We ran rSCAN on GeSc$_{4}$SnTe$_{8}$ (space group C222, #21) (remark: doubtful: it includes the strain energy of another functional's geometry) and found that its energy of mixing from GeSc2Te4 and SnSc2Te4 in the I-4m2 structure is -1.908 meV/atom.